Calculated properties

With OFR2, we obtain for Ag substituting for Cu (next to 3 Au, 5 In and 6 Ni) in Ni5AuCu2In4 [P3m1] (1 in 6) an electronic DOS in a window of about ±0.4 eV centered on the Fermi energy of 0.526 states/eV per atom.
With rSCAN, we obtain for the B_Te defect in NiAs-type ScTe (25% B) an electronic DOS in a window of about ±0.4 eV centered on the Fermi energy of 0.755 states/eV per atom.
With MS-PBEl, we obtain for the Pd_Ti defect in B2 TiCo (1 in 16) an electronic DOS in a window of about ±0.4 eV centered on the Fermi energy of 0.571 states/eV per atom, a spin polarization P close to the Fermi level of 47.53 %, a cell spin magnetic moment of 11.87 μ_B and a maximum spin magnetic moment on a single atom of 1.284 μ_B.
Calculations on Sc3Bi2Se [C2/m] with r2SCAN+SOC yield an electronic DOS in a window of about ±0.4 eV centered on the Fermi energy of 0.459 states/eV per atom.
With vdW-DF2, we obtain for the Zn_Co defect in NbCoB2 [No. 62] (1 in 8) an electronic DOS in a window of about ±0.4 eV centered on the Fermi energy of 0.523 states/eV per atom.
Calculations on the As_Si defect in SrRhGeSi2 [No. 107] (1 in 10) with DFT (r2SCAN) yield an electronic DOS in a window of about ±0.4 eV centered on the Fermi energy of 0.335 states/eV per atom.
With hybrid DFT (HSE06), we obtain for the In_Ge defect in W3Mo2Ge2Si8 [No. 12] (1 in 6) an electronic DOS in a window of about ±0.4 eV centered on the Fermi energy of 0.127 states/eV per atom.
Calculations on the neutral Vac_Sb defect in Ba3FeSb2O6 [No. 164] (36-atom cell) with DFT (PBEsol) (remark: not the ground state) yield an electronic DOS in a window of about ±0.4 eV centered on the Fermi energy of 0.341 states/eV per atom, a spin polarization P close to the Fermi level of -37.73 %, a cell spin magnetic moment of 11.73 μ_B and a maximum spin magnetic moment on a single atom of 3.299 μ_B.
Calculations on RuRhNi2Cu8 [I4/mmm] with mBEEF yield an electronic DOS in a window of about ±0.4 eV centered on the Fermi energy of 0.681 states/eV per atom, a spin polarization P close to the Fermi level of -17.19 % and a maximum spin magnetic moment on a single atom of 1.495 μ_B.
Calculations on the Bi_Ti defect (site 1 of 2) in γ-Ti3O5 (1 in 12) with HSE12s (remark: doubtful: the run may have ended in a false, metastable or unconverged electronic or spin state) yield an electronic DOS in a window of about ±0.4 eV centered on the Fermi energy of 0.222 states/eV per atom.
With r2SCAN-L, we obtain for the P_V defect in rutile VO2 [No. 136] (1 in 8) an electronic DOS in a window of about ±0.4 eV centered on the Fermi energy of 0.397 states/eV per atom, a spin polarization P close to the Fermi level of 97.87 %, a cell spin magnetic moment of 8 μ_B and a maximum spin magnetic moment on a single atom of 1.223 μ_B.
With WC, we obtain for Pd7SnP2 [No. 69] an electronic DOS in a window of about ±0.4 eV centered on the Fermi energy of 0.437 states/eV per atom.
Calculations on a neutral O interstitial in AuAg14Bi [Amm2] (32-atom cell) with r2SCAN+rVV10 yield an electronic DOS in a window of about ±0.4 eV centered on the Fermi energy of 0.274 states/eV per atom.
With v2-sregTM, we obtain for the S_Te defect (next to 1 Ti and 2 Zr) in ZrTiTe4 [No. 10] (1 in 16) an electronic DOS in a window of about ±0.4 eV centered on the Fermi energy of 0.415 states/eV per atom.
Calculations on the neutral Si_Co defect in FeCoHfSi2 [No. 119] (25-atom cell) with rVV10 yield an electronic DOS in a window of about ±0.4 eV centered on the Fermi energy of 0.551 states/eV per atom.
With hybrid DFT (HSE06), we obtain for the neutral N_i defect in Sr2PtPd3Si4 [No. 21] (30-atom cell) an electronic DOS in a window of about ±0.4 eV centered on the Fermi energy of 0.334 states/eV per atom.
Calculations on a neutral Rh vacancy in CrRh2Se4 [P-1] (28-atom cell) with DFT (PBEsol) yield an electronic DOS in a window of about ±0.4 eV centered on the Fermi energy of 0.498 states/eV per atom, a spin polarization P close to the Fermi level of 4.79 %, a cell spin magnetic moment of 0.836 μ_B and a maximum spin magnetic moment on a single atom of 2.655 μ_B.
With DFT (PBEsol), we obtain for the Mg_In defect in ScIr2In [No. 225] (1 in 8) an electronic DOS in a window of about ±0.4 eV centered on the Fermi energy of 0.178 states/eV per atom.
Calculations on the Mo_W defect in Hf2Ta2WC5 [No. 166] (1 in 4) with r2SCAN-L yield an electronic DOS in a window of about ±0.4 eV centered on the Fermi energy of 0.290 states/eV per atom.
Calculations on Mg substituting for Pt in Pt2B [P63/mmc] (1 in 16) with optB88-vdW yield an electronic DOS in a window of about ±0.4 eV centered on the Fermi energy of 0.420 states/eV per atom.
With r2SCAN+SOC, we obtain for the O_N defect (site 1 of 2) in Hf4SiN3 [No. 194] (1 in 18) (remark: doubtful: the k-mesh, or the interpolation on it, may be too coarse) an electronic DOS in a window of about ±0.4 eV centered on the Fermi energy of 0.358 states/eV per atom.
With DFT (PBEsol), we obtain for PdAg [No. 187] an electronic DOS in a window of about ±0.4 eV centered on the Fermi energy of 0.506 states/eV per atom.
With SOGGA, we obtain for LaSc4Ni5 [No. 123] an electronic DOS in a window of about ±0.4 eV centered on the Fermi energy of 0.720 states/eV per atom.
With DFT (PBEsol), we obtain for Sr substituting for Ce in Mg2CeSi2 [P4/mmm] (16.7% Sr) (remark: doubtful: the average over energy may be far from the value at the Fermi level itself, and can even change the other way) an electronic DOS in a window of about ±0.4 eV centered on the Fermi energy of 1.488 states/eV per atom.